- HfTiO4 (space group P-421m), -0.8% biaxial strain in the (001) plane: PBEsol lowest optical phonon at the zone centre (negative if imaginary) 80.55 cm⁻¹, mean electronic relative permittivity 6.180, long-wavelength refractive index (mean over directions) 2.486, birefringence (extraordinary less ordinary index) 0.132 [experimental value: HfTiO4 (orthorhombic, Pbcn): refractive index 2.08 (film, at 550 nm, as deposited, XPS Hf:Ti 0.48:0.52)]